Computed values

formula	space group	functional	result	experiment
Li2MgMn3N3	P2_1/m	DFT-r2SCAN	maximum local moment m_max 3.01 Bohr magnetons; spontaneous magnetization 0.00 T; ferromagnetic stabilization energy relative to the lowest competing magnetic order -375 meV per magnetic atom	-
Fe2Ga9	I4/mmm	DFT-PBE	calculated band gap 0.00 eV	-
CsZnNiF6	Imma	DFT-r2SCAN	maximum local moment m_max 0.84 Bohr magnetons; spontaneous magnetization 0.00 T; ferromagnetic stabilization energy relative to the lowest competing magnetic order -53 meV per magnetic atom	-
SrLaN2	C2/m	DFT-r2SCAN	total magnetic moment per atom 0.00 μB/atom	-
Sc3PtO	Pm-3m	DFT-PBE	ρ 7.06 g/cm3; energy relative to competing phases 50 meV/atom; cohesive energy Ec 5.92 eV per atom; Fermi-level density of states 1.28 per eV per atom	-
ZrSi3C4	P3m1	DFT-PBE	formation energy per atom -0.09 eV per atom	-
Rb3Ag2Cu2O8	P-1	DFT-r2SCAN	formation energy per atom -0.78 eV per atom	-
KAlSiO4	I-4	DFT-r2SCAN	ρ 2.44 g/cm3; energy relative to competing phases 19 meV/atom; cohesive energy Ec 5.93 eV per atom	KAlSiO4 (kaliophilite): density = 2.61 g/cm³ (printed as specific gravity)
LaIF2	R-3m	r²SCAN+D4	ρ 5.62 g/cm3; energy relative to competing phases -29 meV/atom	-
SnH4	P-3m1	rev-vdW-DF2	ρ 2.29 g/cm3; energy relative to competing phases 121 meV/atom; Fermi-level density of states 0.11 per eV per atom	-
La2YbSb4	P-4m2	DFT-r2SCAN	formation energy per atom -1.11 eV per atom	-
Na4Ca5Mn2Te9	C2/m	DFT-r2SCAN	calculated minimum direct band gap 2.24 eV	-